Within r²SCAN, the (0 1 0) facet of ordered Ta0.5Nb0.5W3 in Imm2 (film thickness 6.7 Å) is found to have a mean distance to the nearest neighbour of 2.713 Å, a distance between the film's outermost nuclei of 4.546 Å and a shortest distance between two atoms of 2.679 Å.
A neutral Al vacancy (site 2 of 2) in VCu5Al2 in Pmmm (32-atom cell) was studied in HSE03, where its density of states within about 0.4 eV of the Fermi level equals 0.243 states/eV per atom, its net spin moment of the cell equals 0.001 μB and its largest spin moment on one atom equals 2.372 μB.
Within r²SCAN, NiGaO3 in R-3 is found to have a bulk modulus of 220 GPa.
Within r2SCAN+D3(BJ)-ATM, a neutral Bi antisite on the Li site in LiRuBi2O6 in P21/c (40-atom simulation cell) (remark: not the ground state) is found to have a net spin moment of the cell of 10 μB and a largest spin moment on one atom of 1.612 μB.
Within PBEsol, a neutral N vacancy (4-fold site) in ordered In2.5Al0.5NAs2 in P3m1 (36-atom simulation cell, with respect to the elemental phases) is found to have a defect formation energy of -0.4 eV.
Within HSE06, a neutral Se vacancy (4-fold site) in Rb2Se5 in C2/m (28-atom simulation cell) is found to have a calculated widest gap near the Fermi level of 1.445 eV and a calculated gap between filled and empty levels of 0.000 eV.
Within LDA, Te at the S position in Ag2CuSbS4 in I-42m (1 out of 16) is found to have a density of states within about 0.4 eV of the Fermi level of 0.227 states/eV per atom.
Within r²SCAN, Zr at the vanadium position (12-fold site) in V3Mo3B4 in C2 (1 out of 9) is found to have a substitution energy of 1.7 eV.
Within HSE06, the (1 1 0) facet of Ba5Ga in P4/mmm (film thickness 11.7 Å) is found to have a work function of 2.3 eV.
A neutral Pd vacancy (site 2 of 5) in VPd12Ag3 in P4/mmm (32-atom simulation cell, with respect to the elemental phases) was studied in PBEsol, where its defect formation energy equals 1.3 eV.
Within r2SCAN+SOC, the (0001) facet of Mg4IrCu2 in R-3m (film thickness 14.1 Å) is found to have a surface energy of 0.9 J/m².
A neutral Ti vacancy (13-fold site) in HfTi4N in P-1 (36-atom simulation cell) was studied in r²SCAN, where its density of states within about 0.4 eV of the Fermi level equals 0.887 states/eV per atom.
Within PBEsol, Sc3Cu3SeS5 in P31m is found to have a mean electron mass of 0.70 electron masses.
A neutral Ga vacancy (site 4 of 4) in Ti3Ga5 in Pmmm (Ga-rich environment, 32 atoms per supercell) was studied in r2SCAN+SOC (remark: doubtful: it includes the strain energy of another functional's geometry), where its defect formation energy equals 1.8 eV.
Within LDA, a neutral C vacancy (site 2 of 3) in Si5C3 in P3m1 (32-atom simulation cell) is found to have a density of states within about 0.4 eV of the Fermi level of 0.104 states/eV per atom.
The (10-10) surface of Hf6GaP2 in P-62m (12.3 Å film) was studied in SOGGA, where its work function equals 3.7 eV.